Computed values

Compound; Space group; Theory; Result
CdKSb; #194; r2SCAN+rVV10; atomic volume 33 Å3/atom
BaP2Pa; #227; DFT-r2SCAN; "mass density 6.41 g cm⁻³; E_coh per atom 5.16 eV/atom; N(EF) 0.86 per eV per atom"